crystal; case; method; remark; reaction energy E_rxn, non-interacting separate adsorbates [eV]
AlH(CH3)2(ads) → Al(CH3)2(ads) + H(ads) on acac-precovered (2.4 nm⁻²) Al/Ni-terminated NiAl(110); 1.64 nm² cell, acac: acetylacetonate; r2SCAN+rVV10//rev-vdW-DF2; "this method puts whole depositions too far uphill; an adsorbed state may be short-lived; the layer rearranges into a lower form than its reference"; -0.61
reaction Mo(C6H6)* → Mo(cyclo[CCHCHCHCHCH])* + H* on Mo/Si-terminated tetragonal MoSi2(110); -; rev-vdW-DF2; this method puts whole depositions too far uphill; 0.50
splitting of surface-bound HfNCl3 into surface-bound HfCl3 and one nitrogen adatom on the hafnium/nitrogen-terminated (100) face of HfN; -; r2SCAN+rVV10//rev-vdW-DF2; this method puts whole depositions too far uphill; 2.85
the reaction Al(C2H5)Cl2* → AlCl2* + C2H5* on Al/Cu-terminated η2-CuAl(001) (axes b < c < a); -; rev-vdW-DF2; this method puts whole depositions too far uphill; 0.23